Computed values

We ran mBEEF on Ta3NbW8 (space group P3m1) and found that its electronic density of states near the Fermi level (within about 0.4 eV) is 0.481 states/eV per atom.
When a (001) slab of TaPd2 (about 12 Å thick, with Ag for the outermost Pd) is calculated with LDA, the vacuum work function is 4.82 eV.